Simulation summary

Crystal  Space group  Case  Method  Unit cell dimension a [Å]  b-axis lattice constant [Å]  Unit-cell parameter c [Å]  Calculated density [g/cc]  Average nearest-neighbor distance ⟨d_NN⟩ [Å]  Distance from cobalt to the closest atom in its first coordination shell [Å]
monoclinic Co₃Pd intermetallic  C2/m  +0.75% (001) biaxial strain  DFT-PBEsol  8.859  5.139  4.352  10.07  2.444  2.402